DFT results

Al2Ca3N4 (space group No. 58) | r²SCAN | hydrostatic pressure coefficient of the energy gap 55.1 meV/GPa | computed hydrostatic deformation potential of the gap (dE_g/dlnV) -5.93 eV | computed hydrostatic deformation potential of the lowest direct gap (dE/d ln V) -6.03 eV | incompressibility K 108 GPa
EuVSi2O7 (space group C2) | r2SCAN+U | electron occupation of the 5d subshell per europium atom 1.0 | occupied Eu 5d band center relative to the Fermi level -4.82 eV | electron occupation of the 4f subshell per europium atom 6.4 | occupied Eu 4f band center relative to the Fermi level -0.94 eV | electron occupation of the 3d subshell per vanadium atom 3.0 | occupied V 3d band center relative to the Fermi level -2.94 eV